{"formula": "Y₃AsS", "sg": "No. 11", "xc": "HSE", "ΔEf [eV/atom]": -1.57}
{"formula": "K2InBiI6", "sg": "R3", "xc": "TASK", "electron effective mass [m₀]": 0.41}
{"formula": "Nb2PtAl3", "sg": "P63/mmc", "xc": "GGA-PBEsol", "ΔEf [eV/atom]": -0.68}
{"formula": "FePdNi4", "sg": "C2/m", "xc": "EAM (force field)", "min. optical phonon freq. at Γ (imag. as negative) [cm^-1]": 131.7}
{"formula": "RbTlSc2Se4", "sg": "P-6m2", "xc": "GGA-PBEsol", "Debye temperature from elastic wave velocities [K]": 245.4}
{"formula": "cubic perovskite SrFeO3", "sg": "Pm-3m", "case": "+2% biaxial strain in the (111) plane", "xc": "CHGNet 0.3.0 (machine-learned potential)", "E_strain [meV atom⁻¹]": 6.082, "average in-plane stress (σxx + σyy)/2 (tensile > 0) [GPa]": 3.889}
{"formula": "hcp Ni", "sg": "P63/mmc", "case": "-3% biaxial strain in the (10-10) plane", "xc": "MACE-MPA-0 (machine-learned potential)", "remark": "without LO-TO splitting", "highest phonon wavenumber at q = 0 (without LO–TO splitting) [cm^-1]": 322}
{"formula": "Zr₂Ta₅", "sg": "No. 139", "xc": "PET-OMAD-S (machine-learned potential)", "G_VRH [GPa]": 24.14, "E_Hill [GPa]": 68.11, "elastic stiffness constant C11 [GPa]": 156.8, "elastic stiffness constant C12 [GPa]": 123.7, "elastic stiffness constant C13 [GPa]": 110.6, "elastic stiffness constant C33 [GPa]": 143.9}
{"formula": "Pd₂W₃", "sg": "No. 139", "xc": "HSE", "DOS within ~0.2 eV of EF [states/eV per atom]": 0.569}
{"formula": "FeNaF₆", "sg": "No. 148", "xc": "vdW-DF-cx", "harmonic average of the effective mass of holes over crystal directions [m₀]": 4.227, "maximum local spin moment [Bohr magnetons]": 2.281}
{"formula": "P₄SO₆", "sg": "No. 14", "case": "P = 1 GPa", "xc": "r2SCAN+D3(BJ)", "min. optical phonon freq. at Γ (imag. as negative) [cm^-1]": 51.16}
{"formula": "Ti₃Zr₃C₂N₄", "sg": "No. 25", "case": "under uniaxial strain of +1.2% in the [010] direction", "xc": "GGA-PBEsol", "DOS within ~0.4 eV of EF [states/eV per atom]": 0.334, "E_strain [meV atom⁻¹]": 2.399, "uniaxial stress (+ tensile, − compressive) [GPa]": 5.755}
{"formula": "Ba₂SbGeAs", "sg": "No. 11", "xc": "PET-OMat-S (machine-learned potential)", "G_VRH [GPa]": 11.15, "E_Hill [GPa]": 29.13, "Poisson's ratio from the Hill-averaged bulk and shear moduli": 0.306, "aggregate compressional wave velocity VP [km/s]": 2.793, "polycrystalline shear wave velocity [km/s]": 1.477, "Debye temperature from elastic wave velocities [K]": 149.8}
{"formula": "hcp Fe", "sg": "No. 194", "case": "under uniaxial strain of +2% in the [1-100] direction", "xc": "optB88-vdW", "DOS within ~0.2 eV of EF [states/eV per atom]": 1.294, "⟨vF⟩ [10⁵ m/s]": 3.464, "E_strain [meV atom⁻¹]": 5.718, "uniaxial stress (+ tensile, − compressive) [GPa]": 8.739}
{"formula": "MnCaPH", "sg": "No. 186", "xc": "PBEsol+DMFT", "remark": "not the ground state", "largest lasting magnetic moment of any d shell in the paramagnetic regime [Bohr magnetons]": 3.406, "maximum short-time (τ = 0) d-shell moment [Bohr magnetons]": 3.578}
{"formula": "AlGaSb₂", "sg": "No. 8", "xc": "r²SCAN", "average volume per atom [Å³/atom]": 23.5}